DFT results

When Nb2TiO5 (R-3, no. 148) is calculated with r²SCAN+U, the formation energy from the elements is -2.91 eV atom⁻¹. When ReN (P-3m1, no. 164) is calculated with r²SCAN, the formation energy from the elements is 0.10 eV atom⁻¹. When Mg2Si3B4F28 (P3, no. 143) is calculated with r²SCAN, the formation energy from the elements is -3.32 eV atom⁻¹. When InSbTe (P-3m1, no. 164) is calculated with r²SCAN+rVV10, the formation energy from the elements is -0.26 eV atom⁻¹. When In3MnBa (Pm-3m, no. 221) is calculated with r²SCAN, the formation energy from the elements is -0.32 eV atom⁻¹. When TaCO4 (Immm, no. 71) is calculated with r²SCAN+rVV10, the formation energy from the elements is -2.19 eV atom⁻¹. We ran r²SCAN on Mo5Y (P6/mmm, no. 191) and found that its formation energy from the elements is 0.26 eV atom⁻¹. When WInN3 (C2/m, no. 12) is calculated with r²SCAN, the formation energy from the elements is -0.25 eV atom⁻¹. We ran r²SCAN+rVV10 on HfNiSe4 (P2, no. 3) and found that its formation energy from the elements is -0.92 eV atom⁻¹. When GaCdAsS (R3m, no. 160) is calculated with r²SCAN, the formation energy from the elements is -0.62 eV atom⁻¹. We ran r²SCAN on LiBSe2O8 (P-4) and found that its formation energy from the elements is -1.21 eV atom⁻¹. We ran r²SCAN+U on CoI4O12 (P2_1, no. 4) and found that its formation energy from the elements is -0.37 eV atom⁻¹. When MoYO3 (Pnma, no. 62) is calculated with r²SCAN, the formation energy from the elements is -2.81 eV atom⁻¹. We ran r²SCAN on ZnAl2B2ON4 (P21) and found that its formation energy from the elements is -1.38 eV atom⁻¹. When TaCu3O4 (P-62m, no. 189) is calculated with r²SCAN, the formation energy from the elements is -1.31 eV atom⁻¹. When Mo2TiN4 (Pbcn, no. 60) is calculated with r²SCAN, the formation energy from the elements is -1.05 eV atom⁻¹.